DFT results

Calculations on Mn4Ta2O9 (No. 165) with r²SCAN yield a density of 6.93 g/cm³, an energy above competing phases of -10 meV/atom and a cohesive energy of 6.14 eV/atom. In experiments on it, the density is 6.81 g/cm³ (hexagonal, Mn4Nb2O9 type, X-ray density).

Calculations on TbCuO2 (No. 194) with r²SCAN yield a density of 6.80 g/cm³ and an energy above competing phases of 21 meV/atom.

Calculations on Pb2CdUO6 (No. 14) with r²SCAN yield a density of 9.28 g/cm³, an energy above competing phases of 20 meV/atom and a cohesive energy of 5.01 eV/atom.

With r²SCAN, we obtain for Mn5Si2P (I4/mcm) a density of 5.94 g/cm³, an energy above competing phases of 86 meV/atom, a cohesive energy of 3.96 eV/atom and a states at Fermi level of 0.37 per eV per atom.

With PBEsol, we obtain for Cr4Fe5Ge2 (R-3m) a density of 8.66 g/cm³ and a states at Fermi level of 1.08 per eV per atom.

With r2SCAN+rVV10, we obtain for MnGa2 (No. 139) a density of 7.02 g/cm³, an energy above competing phases of 41 meV/atom, a cohesive energy of 3.33 eV/atom and a states at Fermi level of 0.35 per eV per atom.

Calculations on Rb2TlFeF6 (No. 225) with r2SCAN+U yield a density of 4.82 g/cm³ and an energy above competing phases of 27 meV/atom.

With r2SCAN+rVV10, we obtain for Eu4Bi2O (No. 139) a density of 8.54 g/cm³, an energy above competing phases of -46 meV/atom, a cohesive energy of 4.23 eV/atom and a states at Fermi level of 0.07 per eV per atom.

With r²SCAN, we obtain for K2RhS2 (Immm) a density of 3.38 g/cm³, an energy above competing phases of 31 meV/atom and a cohesive energy of 3.59 eV/atom.

Calculations on KRe3O2N4 (No. 8) with r2SCAN+rVV10 yield a density of 8.09 g/cm³, an energy above competing phases of 0 meV/atom and a cohesive energy of 5.74 eV/atom.

Calculations on BaFe2Se3 (No. 38) with r²SCAN yield a density of 5.30 g/cm³, an energy above competing phases of -23 meV/atom and a cohesive energy of 4.25 eV/atom.

With r²SCAN, we obtain for La12Mg3Ni2 (No. 139) a density of 5.65 g/cm³, an energy above competing phases of 60 meV/atom, a cohesive energy of 3.70 eV/atom and a states at Fermi level of 1.01 per eV per atom.

Calculations on chalcopyrite LiInSe2 with PBE yield a density of 4.29 g/cm³ and a cohesive energy of 3.17 eV/atom. Experiment gives LiInSe2 (orthorhombic, Pna21) a density of 4.47 g/cm³.

With r²SCAN, we obtain for NaCoN (No. 63) a density of 4.00 g/cm³ and a cohesive energy of 3.49 eV/atom.

With r2SCAN+U+rVV10, we obtain for Cr(OH)F2·H2O (Cmc21) a density of 2.86 g/cm³ and an energy above competing phases of 18 meV/atom.

With r²SCAN, we obtain for GaBP2O8 (No. 154) a density of 3.38 g/cm³, an energy above competing phases of 39 meV/atom and a cohesive energy of 5.57 eV/atom.

Calculations on Mn2Fe6O11 (No. 3) with r2SCAN+rVV10 yield a density of 5.26 g/cm³, an energy above competing phases of 93 meV/atom and a cohesive energy of 5.28 eV/atom.

Calculations on NaLi2BN2 (No. 139) with r2SCAN+rVV10 yield a density of 2.03 g/cm³, an energy above competing phases of 10 meV/atom and a cohesive energy of 4.27 eV/atom.

With r2SCAN+rVV10, we obtain for CsZnP (No. 194) a density of 4.58 g/cm³, an energy above competing phases of -79 meV/atom and a cohesive energy of 2.55 eV/atom.

With r²SCAN, we obtain for K3Mg2F7 (No. 139) a density of 2.99 g/cm³, an energy above competing phases of 0 meV/atom and a cohesive energy of 4.48 eV/atom.

With r²SCAN, we obtain for wolframite NiWO4 a density of 8.00 g/cm³ and an energy above competing phases of -60 meV/atom.

Calculations on BePO3F (No. 12) with r2SCAN+rVV10 yield a density of 2.58 g/cm³, an energy above competing phases of 14 meV/atom and a cohesive energy of 5.58 eV/atom.

Calculations on Co2VO5 (No. 9) with r²SCAN yield a density of 5.48 g/cm³, an energy above competing phases of 70 meV/atom and a cohesive energy of 5.33 eV/atom.

Calculations on Ca3NbN3 (No. 63) with r²SCAN yield a density of 3.55 g/cm³, an energy above competing phases of 5 meV/atom and a cohesive energy of 5.07 eV/atom.